Calculated properties

## Au3Ni2In (P-6m2, No. 187)
PBEsol results
theoretical density: 14.70 g/cc
average nearest-neighbour interatomic distance: 2.670 Å
unit cell dimension a: 2.881 Å
length of lattice vector c: 12.94 Å
mean distance between the nickel site and the 12 closest atoms: 2.756 Å